{"formula": "tetragonal AgAu5", "sg": "P4/mmm, #123", "xc": "r2SCAN", "heat of formation [eV per atom]": -0.03}
{"formula": "CsTlTiTe3", "sg": "C2/c", "xc": "r2SCAN+rVV10", "heat of formation [eV per atom]": -0.82}
{"formula": "Y3Ir8B6", "sg": "Fmmm", "xc": "r2SCAN", "heat of formation [eV per atom]": -0.81}
{"formula": "tetragonal Ni15RhAl4", "sg": "P4/mmm, #123", "xc": "r2SCAN", "heat of formation [eV per atom]": -0.33}
{"formula": "trigonal TlYGeBr6", "sg": "P312, #149", "xc": "r2SCAN+rVV10", "heat of formation [eV per atom]": -1.34}
{"formula": "hexagonal Ca3In", "sg": "P6_3/mmc, #194", "xc": "r2SCAN", "heat of formation [eV per atom]": -0.32}
{"formula": "C8H12N2O3", "sg": "P-1", "xc": "r2SCAN+rVV10", "heat of formation [eV per atom]": -0.31}
{"formula": "orthorhombic Cu2AlF6", "sg": "Pnnm, #58", "xc": "r2SCAN+U", "heat of formation [eV per atom]": -2.57}
{"formula": "triclinic C8H16N6O6S2", "sg": "P-1, #2", "xc": "r2SCAN+rVV10", "heat of formation [eV per atom]": -0.50}
{"formula": "rhombohedral BaZnAl2", "sg": "R3m, #160", "xc": "r2SCAN", "heat of formation [eV per atom]": -0.20}
{"formula": "tetragonal BaCuSn3", "sg": "I4mm, #107", "xc": "r2SCAN", "heat of formation [eV per atom]": -0.42}
{"formula": "hexagonal La6NiSb2", "sg": "P-62m, #189", "xc": "r2SCAN+rVV10", "heat of formation [eV per atom]": -0.76}
{"formula": "Ba4TeSeAt2", "sg": "P2/m", "xc": "r2SCAN+rVV10", "heat of formation [eV per atom]": -1.83}
{"formula": "monoclinic K3U2HfS6", "sg": "C2/m, #12", "xc": "r2SCAN", "heat of formation [eV per atom]": -1.75}
{"formula": "hexagonal EuGaSn", "sg": "P6_3/mmc, #194", "xc": "r2SCAN", "heat of formation [eV per atom]": -0.67}
{"formula": "orthorhombic Mg6AgZn5", "sg": "Cmmm, #65", "xc": "r2SCAN", "heat of formation [eV per atom]": -0.09}